Simulation summary

| formula | symmetry | case | functional | avg. E_bind of interstitial H [eV/atom] | volume expansion upon H insertion [%] | inserted H per f.u. | energy of the H-filled structure relative to competing phases [meV/atom] | average volume change per H atom added [Å³] |
|---|---|---|---|---|---|---|---|---|
| monoclinic Ca₂Pt₂Al | C2/c | element: H | r2SCAN | 0.13 | 0.1 | 1 | 58 | 0.1 |